1. hexagonal Bi3Se3O [P63/m], F incorporated on the O sublattice, substitution level 1/4: DFT (r2SCAN) (remark: doubtful) DOS within ~0.4 eV of EF 0.378 states/eV per atom
2. tetragonal Ca4Ni3Bi8 [P-4m2], neutral Ni vacancy (site 3 of 3), 30-atom simulation cell: r2SCAN+rVV10 DOS within ~0.4 eV of EF 0.606 states/eV per atom
3. hexagonal Zr2S [P63/mmc], Mo incorporated on the Zr sublattice, substitution level 1/16: hybrid DFT (HSE06) DOS within ~0.4 eV of EF 0.453 states/eV per atom
4. monoclinic Sr2Pd3 [C2/c], Ta incorporated on the Sr sublattice, substitution level 1/12: optPBE-vdW DOS within ~0.4 eV of EF 0.432 states/eV per atom
5. MgZr2Pt2 [P4/mbm]: OFR2 DOS within ~0.4 eV of EF 0.652 states/eV per atom
6. monoclinic ZrAu6Ag [C2/m], neutral Au vacancy (next to 2 Ag, 8 Au and 2 Zr), 32-atom simulation cell: DFT (PBEsol) DOS within ~0.4 eV of EF 0.419 states/eV per atom
7. orthorhombic Sc3Rh [Pnma], Lu incorporated on the Sc sublattice (12-fold site), substitution level 1/24: DFT (r2SCAN) DOS within ~0.4 eV of EF 0.944 states/eV per atom
8. tetragonal Y2Au4ZnGa3 [P-4m2], neutral Au vacancy (site 3 of 3), 30-atom simulation cell: DFT (r2SCAN) DOS within ~0.4 eV of EF 0.483 states/eV per atom
9. cubic Ti2Ni [Fd-3m], Mo incorporated on the Ti sublattice (6-fold site), substitution level 1/16: r2SCAN+rVV10 DOS within ~0.4 eV of EF 1.269 states/eV per atom
10. orthorhombic Zr3Co3ZnHg2 [Amm2]: DFT (r2SCAN) DOS within ~0.4 eV of EF 0.680 states/eV per atom, spin polarization near the Fermi level -10.85 %, maximum atom-resolved spin moment 1.677 Bohr magnetons
11. Ca5Ge3 [I4/mcm]: AM05 DOS within ~0.4 eV of EF 0.529 states/eV per atom
12. tetragonal CaY2In9 [P4/mmm]: DFT (r2SCAN) DOS within ~0.4 eV of EF 0.432 states/eV per atom
13. L12 CrPt3 [Pm-3m], Co incorporated on the Pt sublattice, substitution level 1/24: DFT (PBEsol) (remark: doubtful) DOS within ~0.4 eV of EF 1.043 states/eV per atom, spin polarization near the Fermi level 65.42 %, M_tot per cell 18.66 Bohr magnetons, maximum atom-resolved spin moment 2.772 Bohr magnetons
14. LaGe5 [Immm], Al substituting for Ge (10-fold site), 1 in 20: HISS DOS within ~0.4 eV of EF 0.325 states/eV per atom
15. rhombohedral La3Ir8In [R3m]: r2SCAN+SOC DOS within ~0.4 eV of EF 0.886 states/eV per atom
16. hexagonal NbC [P63/mmc]: optPBE-vdW DOS within ~0.4 eV of EF 0.393 states/eV per atom